Computed values

1. CoSi2(111) without adsorbates, its outer trilayer consisting of one Co plane between two Si planes, surface Si atom (bonded to 3 Co and 3 Si; level with the surface's top heavy atom; one of 9 alike): r2SCAN+rVV10 shortest bond length Si-Co 2.26 Å, longest bond length Si-Co 2.27 Å, shortest bond length Si-Si 2.60 Å, longest bond length Si-Si 2.61 Å